Relaxed structures from a DFT study of gaseous CuCl(NCMe); name: (acetonitrile)chlorocopper

They can include metastable forms and fragments. An ion may have rearranged or come apart. Learned potentials proposed many of the starting structures.

The anion of CuCl(NCMe) (2 C, 1 Cl, 1 Cu, 3 H and 1 N atoms, charge -1, doublet), relaxed in ωB97X-D3(BJ):
8
pbc="F F F"
Cu -0.997 -0.071 1.547
Cl -1.592 -0.645 3.546
C 0.821 -0.129 -0.895
C -0.453 0.44 -0.253
N -1.189 1.241 -0.828
H 0.753 -1.221 -0.937
H 1.686 0.118 -0.273
H 0.971 0.267 -1.907

The anion of Cu(NCMe) (2 C, 1 Cu, 3 H and 1 N atoms, charge -1, singlet), relaxed in ωB97X-D3(BJ):
7
pbc="F F F"
Cu 0.453 2.916 -1.9
C -0.01 -0.082 0.059
C -0.208 -1.305 0.838
N -0.363 -2.266 1.451
H -0.958 0.301 -0.317
H 0.639 -0.264 -0.797
H 0.448 0.699 0.666
